First-principles data

CoAgSrAs2(100) surface (P4/nmm, no. 129), 4.4-Å-thick slab; PBE; electron work function 3.2 eV
B31 nickel monosilicide(001) surface, 11.2-Å-thick slab; PBE; electron work function 4.5 eV [experiment: NiSi (Pnma): work function = 4.84 eV]
MnP-type palladium monogermanide(010) surface, 5.4-Å-thick slab; PBEsol; electron work function 4.5 eV
CoFeP2S6 (C2, no. 5), 2D form, 2L; LDA; electron work function 5.1 eV
CuZn (R-3m), (11-20) surface, 7.9 Å film; PBEsol; electron work function 4.2 eV
TaN (tantalum mononitride), (11-20)-cut slab, roughly 7 Å in thickness, outermost Ta sites occupied by W; PBE; electron work function 4.4 eV
NiCo2Si6(11-20) surface (P-3m1, no. 164), 5.6-Å-thick slab; PBEsol; electron work function 4.9 eV
SnHfS2Se2 (Pm, no. 6), 2D form, 2L; LDA (remark: doubtful); electron work function 6.1 eV
Na2Li4InSb (R-3m), (10-10) surface, 6.9 Å film; PBEsol; electron work function 3.1 eV
WTiC(11-20) surface (P3m1, no. 156), 4.5-Å-thick slab; LDA; electron work function 3.5 eV
AlCrMo(110) surface (I4mm, no. 107), 11.0-Å-thick slab; r2SCAN (remark: doubtful); electron work function 4.9 eV
FeTiS2(10-10) surface (P-3m1, no. 164), 8.7-Å-thick slab; vdW-DF2 (remark: doubtful); electron work function 4.8 eV
FePt (iron platinum), (110)-cut slab, roughly 8 Å in thickness, outermost Fe sites occupied by Co; PBEsol; electron work function 5.1 eV
PdTe2 (Pa-3), (111) surface, 11.4 Å film; HSE06; electron work function 5.2 eV
TaNbAsP (Imm2), (010) surface, 5.1 Å film; rev-vdW-DF2; electron work function 4.7 eV
TaVC2(110) surface (P4/mmm, no. 123), 4.4-Å-thick slab; PBE; electron work function 3.5 eV
MgAgAs-type NiLuSb(110) surface, 8.7-Å-thick slab; PBE; electron work function 3.5 eV
WTaS3Se, point defect Br_Se in a sheet, doped with 25% bromine; PBEsol (remark: doubtful); electron work function 5.4 eV
CdAg2Li(110) surface (P4/mmm, no. 123), 4.5-Å-thick slab; PBE+D3(BJ); electron work function 3.5 eV
SnTiSe4 (Pmn21, no. 31), 2D form, 2L; rev-vdW-DF2; electron work function 6.0 eV
NbAs (niobium arsenide) (I41md, no. 109), (110) facet, 4.9-Å-thick slab; PBEsol; electron work function 4.7 eV
NiFeB2(100) surface (Pmn21, no. 31), 6.1-Å-thick slab; PBE (remark: doubtful); electron work function 5.1 eV
AuCu3-type YIn3 (Pm-3m), (111) surface, 5.4 Å film; PBE; electron work function 3.5 eV
Ca2N, (11-20) film, about 9 Å thick, with Ba for the outermost Ca; r2SCAN; electron work function 2.0 eV